Simulation summary

HSE06 hybrid DFT gives ordered MgZr0.5Ti0.5O3 (space group P2_1/c) an avg. distance from Ti to its 6 NNs of 1.959 Å and an avg. distance from Zr to its 6 NNs of 2.083 Å.
r2SCAN meta-GGA predicts that ThZrTiO6 (space group Cm) has an avg. distance from Ti to its 6 NNs of 1.990 Å and an avg. distance from Zr to its 6 NNs of 2.091 Å.
r2SCAN meta-GGA predicts that ordered Hf0.5Zr0.5TiCN (space group C2/m) has an avg. distance from Ti to its 6 NNs of 2.192 Å and an avg. distance from Zr to its 6 NNs of 2.267 Å.
HSE06 hybrid DFT gives TiSnGe2O8 (space group Immm) an avg. distance from Ti to its 6 NNs of 1.957 Å.
r2SCAN meta-GGA predicts that ordered Hf0.5Ti1.5VTa2C5 (space group Pm) has an avg. distance from Ti to its 6 NNs of 2.189 Å and an avg. distance from Hf to its 6 NNs of 2.247 Å.
r2SCAN meta-GGA gives ordered Hf2Zr0.5Ti0.5N2O3 (space group Cm) an avg. distance from Ti to its 6 NNs of 2.075 Å and an avg. distance from Zr to its 6 NNs of 2.156 Å.